DFT results

When CdSnAs₂(110)/FeSi(110) is calculated with r2SCAN+rVV10 with HSE06 band edges, the valence offset (film less substrate) is -0.01 eV and the conduction offset (film less substrate) is -1.27 eV.